{"compound": "AuCaZn3(110) surface", "space_group": "Cmcm", "system": "10.2 Å thin film", "method": "SevenNet-0 (machine-learned potential)", "E_surf [J/m^2]": 0.61}